Computed values

## BaPbF6 [R-3m]
DD-r²SCANH with spin-orbit coupling results
excess of the least direct gap over the band gap by DD-r2SCANH: 0.14 eV

## orthorhombic Ag₂Tl₂SiS₄ [Fddd]
DD-r²SCANH with spin-orbit coupling results
excess of the least direct gap over the band gap by DD-r2SCANH: 0.00 eV

## cubic Be₃ZnSe₄ [P4̄3m]
DD-r²SCANH with spin-orbit coupling results
excess of the least direct gap over the band gap by DD-r2SCANH: 0.00 eV

## orthorhombic Be₄Si₂O₉H₂ [Imm2]
DD-r²SCANH results
excess of the least direct gap over the band gap by DD-r2SCANH: 0.37 eV